Computed values

NiAgAl2 (Fm-3m) by r²SCAN -> total magnetic moment per atom 0.00 Bohr magnetons per atom
Ba₂NbO₆Tl (Fm3̄m, #225) by HSE06 -> total magnetic moment per atom 0.00 Bohr magnetons per atom
SbSe₃Si (R3̄, #148) by HSE06+D3 -> total magnetic moment per atom 0.00 Bohr magnetons per atom
Sn6GeO8 (F-43m) by r²SCAN -> total magnetic moment per atom 0.00 Bohr magnetons per atom
rock-salt BaPo by HSE06 -> total magnetic moment per atom 0.00 Bohr magnetons per atom
Ge₂MgSe₂Si₂ (R3̄m, #166) by HSE06+D3 -> total magnetic moment per atom 0.00 Bohr magnetons per atom
CuOTl (I4₁/acd, #142) by r2SCAN+U -> total magnetic moment per atom 0.00 Bohr magnetons per atom
Ca2Rh3Sb (R-3m) by r²SCAN -> total magnetic moment per atom 0.00 Bohr magnetons per atom